Computed values

Crystal, Symmetry, System, Functional, Remark, Result
CuLa2LiO2Se2, P-4m2, -, HSE06, -, calculated minimum direct band gap 3.06 eV; calculated fundamental gap including spin–orbit effects 2.97 eV
AlCrO3, R3c, -, HSE06, -, calculated band gap 4.77 eV
Co2Nd2O8SrTh, P4/mmm, (001)-oriented surface, r²SCAN, may be polar, γ_surf 1.84 J m-2
CaMgSeTe, P21/m, -, r2SCAN+rVV10, -, incompressibility 52 GPa
Ca2Mo2O12ReTl, I41/a, -, r²SCAN, -, total magnetic moment per atom 0.00 Bohr magnetons per atom
Al2CoGaO6, Pc, F in an interstitial position, "r2SCAN, against HSE06's band edges", -, depth of the donor charge transition level from the CBM 1.70 eV; defect acceptor level above the valence band edge 2.26 eV; distance of the deepest charge transition level from the closer band edge 1.70 eV
Cs2Mo6Se3Te3, P-6, -, r2SCAN+rVV10, -, incompressibility 33 GPa
Ge2Rh3Sn, P6/mmm, -, LDA, -, incompressibility 185 GPa